amorphous indium zinc oxide with an atomic In:Zn ratio of 5:1, O atom (neighbours In at 2.12 Å (which has 5 O), In at 2.12 Å (6 O), In at 2.18 Å (6 O), Zn at 2.32 Å (5 O)), no defects, quench #7, broadening = 1 eV, energy calibrated to expt. ZnO peak
functional: r²SCAN with half a core hole
remark: not checked against measurements; a learned potential made the glass
O K-edge XAS peak cross-section (1st of 4 peaks): 1.13 Mb
O K-edge XAS peak cross-section (peak 2 of 4): 0.76 Mb
O K-edge XAS peak height (absolute cross section, 3rd of 4 peaks): 0.71 Mb
O K-edge absorption cross section at the 4th of 4 peaks: 0.46 Mb